DFT results

compound; system; method; remark; result
OH-terminated m-ZrO2(-111) (4.5 bridging OH nm⁻²); "C atom (in C2H3O2; bonded to 2 O and C) of reacted acetic acid (split into C2H3O2 (on Zr) and H (on O)), adsorbed at a surface density of 0.75 × 10¹⁴ per cm²"; r2SCAN+rVV10; other products may be lower; "minimum C–O bond length 1.25 Å; maximum bond distance r_max(C–O) 1.28 Å; r(C-C) 1.51 Å; vertical position with respect to the top non-H surface atom prior to adsorption 1.1 Å"
amorphous HfO2 with 6.7 OH groups/nm²; "C atom (in CO2; bonded to 2 O, and to O of the surface) of reacted CO2 (turned into CHO3 (with OH from the slab, on Hf)), adsorbed at a surface density of 0.84 × 10¹⁴ per cm²"; r2SCAN+rVV10; "one small patch, and a learned potential made the glass; other products may be lower"; "minimum C–O bond length 1.23 Å; maximum bond distance r_max(C–O) 1.30 Å; interatomic distance of the C-O bond (adsorbate to substrate) 1.32 Å; vertical position with respect to the top non-H surface atom prior to adsorption -0.3 Å"
bare Cu(111); C atom (bonded to 2 O and C) of intact adsorbed EtCOOH, coverage 1.14 per nm²; r2SCAN+rVV10; -; "minimum C–O bond length 1.23 Å; maximum bond distance r_max(C–O) 1.32 Å; r(C-C) 1.50 Å; vertical position with respect to the top non-H surface atom prior to adsorption 3.1 Å"
α-cristobalite SiO2(101) slab terminated by 2.4 Me3SiO and 2.4 OH groups per nm² of surface; "C atom (in C5H10O2; bonded to 2 O and C, and to C of the surface) of reacted tBuCOOH (turned into C6H13O2 (with CH3 from the slab, on Si)), adsorbed at a surface density of 0.61 × 10¹⁴ per cm²"; r2SCAN+rVV10; "one of several forms of this termination; other products may be lower"; "minimum C–O bond length 1.41 Å; maximum bond distance r_max(C–O) 1.44 Å; r(C-C) 1.56 Å; carbon–carbon bond length to the surface 1.52 Å; vertical position with respect to the top non-H surface atom prior to adsorption -0.3 Å"
β-Si3N4(0001) surface with 6.0 NH2 and 6.0 NH groups per nm²; "C atom (in a molecule with no bond to the surface; bonded to 2 O and C) of intact adsorbed acetic acid, adsorbed at a surface density of 0.67 × 10¹⁴ per cm²"; r2SCAN+rVV10; -; "minimum C–O bond length 1.22 Å; maximum bond distance r_max(C–O) 1.32 Å; r(C-C) 1.50 Å; vertical position with respect to the top non-H surface atom prior to adsorption 2.5 Å"
(2×2) phase of fcc-site O on Ir(111) at 1/4 ML coverage; C atom (bonded to 2 O and C) of intact adsorbed acetic acid, adsorbed at a surface density of 0.98 × 10¹⁴ per cm²; r2SCAN+rVV10; at best metastable, as a reacted form is lower; "minimum C–O bond length 1.24 Å; maximum bond distance r_max(C–O) 1.30 Å; r(C-C) 1.49 Å; vertical position with respect to the top non-H surface atom prior to adsorption 2.0 Å"
clean (100) surface of TiN; C atom (bonded to 2 O and C, and to N of the surface) of intact adsorbed CF3COOH, adsorbed at a surface density of 0.86 × 10¹⁴ per cm²; r2SCAN+rVV10; at best metastable, as a reacted form is lower; "minimum C–O bond length 1.32 Å; maximum bond distance r_max(C–O) 1.51 Å; r(C-C) 1.54 Å; interatomic distance of the C-N bond (adsorbate to substrate) 1.46 Å; vertical position with respect to the top non-H surface atom prior to adsorption 1.7 Å"
TiO2(001) (anatase, hydroxylated, terminal OH at 4.7 nm⁻²); "C atom (in C9H21O6Ti; bonded to 2 O and 2 C) of the adsorbed product of the step O-Ti(OiPr)3* + O3 → O-Ti(OiPr)2(OCMe2-OOOH)* (earlier: Ti(OiPr)4 binds at O-H and loses OiPr as iPrOH), adsorbed at a surface density of 0.78 × 10¹⁴ per cm²"; r2SCAN+rVV10; "the real surface's full reconstruction is left out; the product may have lower forms"; "minimum C–O bond length 1.40 Å; maximum bond distance r_max(C–O) 1.43 Å; minimum bond distance r_min(C–C) 1.52 Å; maximum C–C bond length 1.53 Å; vertical position with respect to the top non-H surface atom prior to adsorption 2.8 Å"
bare C54-TiSi2(001); C atom (bonded to 2 O and C, and to Si of the surface) of intact adsorbed EtCOOH, coverage 0.64 per nm²; r2SCAN+rVV10; "the thin slab distorts; the surface is metastable, as it has a lower form; a bond of the surface opens"; "minimum C–O bond length 1.42 Å; maximum bond distance r_max(C–O) 1.48 Å; r(C-C) 1.52 Å; interatomic distance of the C-Si bond (adsorbate to substrate) 1.99 Å; vertical position with respect to the top non-H surface atom prior to adsorption 1.8 Å"
bare a-InGaZnO4; C atom (bonded to 2 O, and to O of the surface) of intact adsorbed CO2, adsorbed at a surface density of 0.86 × 10¹⁴ per cm²; r2SCAN+rVV10; "one small patch, and a learned potential made the glass; a bond of the surface opens"; "minimum C–O bond length 1.26 Å; maximum bond distance r_max(C–O) 1.31 Å; interatomic distance of the C-O bond (adsorbate to substrate) 1.30 Å; vertical position with respect to the top non-H surface atom prior to adsorption 0.1 Å"
Ru(0001), with a quarter layer of O in hcp hollows (2×2); C atom (bonded to 2 O and C) of intact adsorbed tBuCOOH, coverage 0.99 per nm²; r2SCAN+rVV10; -; "minimum C–O bond length 1.24 Å; maximum bond distance r_max(C–O) 1.31 Å; r(C-C) 1.51 Å; vertical position with respect to the top non-H surface atom prior to adsorption 2.0 Å"
hydroxylated α-Al2O3(0001) slab carrying 15.3 bridging OH groups per square nanometer of surface; "C atom (in a molecule with no bond to the surface; bonded to 2 O and C) of intact adsorbed acetic acid, adsorbed at a surface density of 0.73 × 10¹⁴ per cm²"; r2SCAN+rVV10; -; "minimum C–O bond length 1.23 Å; maximum bond distance r_max(C–O) 1.31 Å; r(C-C) 1.50 Å; vertical position with respect to the top non-H surface atom prior to adsorption 3.1 Å"
pristine rhodium (111) substrate; "C atom (in CHO2; bonded to 2 O, and to Rh of the surface) of reacted HCOOH (split into CHO2 (on Rh) and H (on Rh)), adsorbed at a surface density of 1.01 × 10¹⁴ per cm²"; r2SCAN+rVV10; other products may be lower; "minimum C–O bond length 1.25 Å; maximum bond distance r_max(C–O) 1.33 Å; interatomic distance of the C-Rh bond (adsorbate to substrate) 1.97 Å; vertical position with respect to the top non-H surface atom prior to adsorption 1.9 Å"
pristine tungsten (110) substrate; C atom (bonded to 2 O and C, and to W of the surface) of intact adsorbed EtCOOH, adsorbed at a surface density of 0.88 × 10¹⁴ per cm²; r2SCAN+rVV10; -; "minimum C–O bond length 1.45 Å; maximum bond distance r_max(C–O) 1.47 Å; r(C-C) 1.51 Å; interatomic distance of the C-W bond (adsorbate to substrate) 2.20 Å; vertical position with respect to the top non-H surface atom prior to adsorption 2.0 Å"
bare AlN(10-10); "C atom (in C2H3O2; bonded to 2 O and C) of reacted acetic acid (split into C2H3O2 (on Al) and H (on N)), coverage 1.08 per nm²"; r2SCAN+rVV10; other products may be lower; "minimum C–O bond length 1.26 Å; maximum bond distance r_max(C–O) 1.28 Å; r(C-C) 1.49 Å; vertical position with respect to the top non-H surface atom prior to adsorption 2.3 Å"